Calculated properties

Task: estimate the DFT (r2SCAN) result for CaGa$_{2}$SiN$_{4}$ (I$\bar{4}$2m).
Answer: CBM effective mass 0.24 m_0

Task: estimate the DFT (r2SCAN) result for BiSbGe$_{2}$O$_{7}$ (C2).
Answer: CBM effective mass 0.47 m_0